Computed values

Ca6In2O [Fm-3m, no. 225] by r²SCAN -> lattice constant a 9.955 Å, density 3.273 g/cm³, mean distance to the nearest neighbour 2.657 Å